Computed values

ScGa3Al2N6 (R3), substitutional C on the N site (site 2 of 4), 1/24 substitution | DFT (LDA) | calculated largest E_g near the Fermi energy: 2.300 eV | calculated E_LUMO − E_HOMO: 0.062 eV